According to HSE06, V_O + 2 H near the a-Al2O3/a-InGaZn4O7 interface (1.0 Å into the amorphous InGaZn4O7 from interface 1) (remark: one site in one model; one charge is only metastable; this method missed its lab check) has a Fermi level above the amorphous InGaZn4O7 VBM at which charge states +2 and +1 have equal formation energy of 5.05 eV.